compound, symmetry, case, method, remark, static dielectric constant ε_0
Cd3BeS4, "P-43m, no. 215", "+1% biaxial strain in the (001) plane, other dimensions held", r2SCAN meta-GGA, -, 9.3
AlAgSeS, "Cc, no. 9", -, r2SCAN meta-GGA, -, 8.1
ordered Mg0.5Zn0.5Te, "P-4m2, no. 115", -0.75% biaxial strain in the (001) plane, DFT (PBEsol), -, 9.6
potassium hexafluorophosphate, "R-3, no. 148", -, r2SCAN meta-GGA, doubtful: two programs disagree under PBEsol, 4.9
MgH4O2I2, C2/m, -, r2SCAN+D3(BJ), -, 5.6
AuLaO2, "R-3m, no. 166", at 12 GPa, DFT (PBEsol), -, 11.7
HInSe2, R3m, -, DFT (PBEsol), doubtful, 15.8
BaRa3O4, "Cmmm, no. 65", on the lattice of Ra3SrO4, r2SCAN+D4, -, 62.8
SnLa2SrO6, "R-3, no. 148", -1.5% uniaxial strain along [11-20], r2SCAN meta-GGA, -, 20.1
HfSnO4, C2/c, -, r2SCAN meta-GGA, -, 21.1
Cs3Au2Br, Immm, -, DFT (PBEsol), -, 6.4
ordered MgSn0.5Ge0.5N2, "Pmn21, no. 31", "-1.5% uniaxial strain along [100], other dimensions held", DFT (PBEsol), -, 9.7